## molybdenum film growth reaction Mo(PF3)6(g) + 9 CH3OH(g) → Mo(s) + 9 CO(g) + 6 PH3(g) + 18 HF(g)
r2SCAN+rVV10//rev-vdW-DF2 results
remark: this method missed its lab check, putting depositions too far uphill
electronic reaction energy: 28.87 eV
reaction free energy with each gas at 1 bar (200 °C): 9.88 eV
reaction free energy with each gas at 1 bar (300 °C): 6.52 eV
reaction free energy with each gas at 1 bar (400 °C): 3.16 eV

## reaction Ru(Me-amd)2(CO)2(g) + 2 Al(CH3)3(g) → Ru(s) + 2 Al(Me-amd)(CH3)2(g) + C2H6(g) + 2 CO(g), Me-amd: N,N'-dimethylacetamidinate
r2SCAN+rVV10//rev-vdW-DF2 results
remark: this method missed its lab check, putting depositions too far uphill
electronic reaction energy: -1.83 eV
reaction free energy with each gas at 1 bar (200 °C): -2.99 eV
reaction free energy with each gas at 1 bar (300 °C): -3.23 eV
reaction free energy with each gas at 1 bar (400 °C): -3.46 eV

## the reaction Rh(C2H4)2(acac)(g) + 3/4 chd(g) → Rh(s) + 5/4 C6H6(g) + 2 C2H4(g) + 2 CO(g) + 11/4 H2(g), acac: acetylacetonate, chd: 1,3-cyclohexadiene
rev-vdW-DF2 results
remark: this method missed its lab check, putting depositions too far uphill
electronic reaction energy: 3.16 eV
reaction free energy with each gas at 1 bar (200 °C): -1.81 eV
reaction free energy with each gas at 1 bar (300 °C): -2.67 eV
reaction free energy with each gas at 1 bar (400 °C): -3.53 eV